First-principles data

BN (F-43m), recoiling B atom, bonded to 4 N, 184-atom cell at 0 K, kicked along [0.34 0.92 -1], 49° from pointing at a bonded neighbour, on a line that passes 0.6 Å from the B atom 2.5 Å ahead by r2SCAN molecular dynamics (remark: not checked against measurements; from the kinematics of one head-on collision with a free atom) => minimum H ion energy to give the threshold recoil (for any lasting damage) 227 eV, minimum He ion energy to give the threshold recoil (for any lasting damage) 89.8 eV, minimum B ion energy to give the threshold recoil (for any lasting damage) 70.8 eV, minimum F ion energy to give the threshold recoil (for any lasting damage) 76.6 eV, minimum Ar ion energy to give the threshold recoil (for any lasting damage) 106 eV, minimum As ion energy to give the threshold recoil (for any lasting damage) 161 eV